Computed values

(010)-oriented In2Al3As5 surface (space group Cm), film 4.1 angstroms in thickness by DFT-HSE06 => surface formation energy 0.54 J/m²
(11-20)-oriented MgHfAs2 surface (space group R3m), film 9.5 angstroms in thickness by r2SCAN+SOC (remark: doubtful: it includes the strain energy of another functional's geometry) => surface formation energy 1.05 J/m²
CaBi2O6 (space group P-31m), (11-20) surface, 11.1 Å film by DFT-PBEsol => surface formation energy 1.06 J/m²
(110)-oriented CaAuInGa surface (space group Cmc2_1), film 4.2 angstroms in thickness by DFT-r2SCAN => surface formation energy 0.92 J/m²
(101)-oriented Pt5Zn4Ga surface (space group P4/mmm), film 8.4 angstroms in thickness by PET-OMat-S (machine-learned potential) => surface formation energy 1.38 J/m²
LiBa2CuP2 (space group P-6m2), (11-20) surface, 8.6 Å film by DFT-PBEsol => surface formation energy 0.73 J/m²
(11-20)-oriented Sc4PtNi3 surface (space group R-3m), film 4.5 angstroms in thickness by r2SCAN+rVV10 (remark: doubtful: it includes the strain energy of another functional's geometry) => surface formation energy 1.54 J/m²
(11-20)-oriented barium nitride hydride surface (space group P-3m1), film 7.7 angstroms in thickness by MS1 => surface formation energy 0.37 J/m²